DFT results

1. orthorhombic LiCsI$_2$ (Immm): vdW-DF ΔE$_f$ -1.93 eV per atom
2. Y4RuCo (I422): HSE06 ΔE$_f$ -0.13 eV per atom
3. rhombohedral SnGe$_2$Si$_5$ (R3m): optB86b-vdW (remark: doubtful: it includes the strain energy of another functional's geometry) ΔE$_f$ 0.08 eV per atom
4. orthorhombic Cd$_2$ZnMg$_2$O$_5$ (Imm2): HSE06 ΔE$_f$ -1.77 eV per atom
5. tetragonal MnCuSb (P4/nmm): MACE-MPA-0 (machine-learned potential) ΔE$_f$ 0.23 eV per atom
6. trigonal TlCaSbBr$_6$ (P312): PET-OMAD-S (machine-learned potential) ΔE$_f$ -1.26 eV per atom
7. orthorhombic Ga$_4$Pt$_2$ZrHf (Amm2): SCAN (remark: doubtful: it includes the strain energy of another functional's geometry) ΔE$_f$ -0.93 eV per atom
8. HfZrTi8Mn2 (P-1): r²SCAN+rVV10 ΔE$_f$ -0.03 eV per atom
9. NaCuZnSnSe4 (I-4): r2SCAN ΔE$_f$ -0.64 eV per atom
10. Y3HfN4 (Cmmm): rev-vdW-DF2 (remark: doubtful: it includes the strain energy of another functional's geometry) ΔE$_f$ -2.01 eV per atom
11. orthorhombic ZnIrSr (Imma): PBEsol ΔE$_f$ -0.24 eV per atom
12. monoclinic Pb$_5$S$_2$SeTe$_2$ (C2/m): r2SCAN ΔE$_f$ -0.59 eV per atom
13. trigonal HfSi$_2$C$_3$ (P3m1): MS1 ΔE$_f$ -0.11 eV per atom
14. LaC3O6H3 (R3m): vdW-DF-C09 ΔE$_f$ -1.54 eV per atom
15. La2Se3 (R-3c): r²SCAN+SOC ΔE$_f$ -2.28 eV per atom; vs measured: La2Se3 (I-43d): formation enthalpy -933.5 kJ/mol, or -1.935 eV/atom
16. ScZn2 (Fd-3m): PET-MAD-S 1.6 (machine-learned potential) ΔE$_f$ -0.41 eV per atom